First-principles data

DFT (LDA) run on La-Pt-Au-Al compound LaPtAuAl2 in P4/nmm, (100)-oriented surface, 8.7 Å film finished: DOS near EF (about ±0.2 eV) = 0.649 states/eV per atom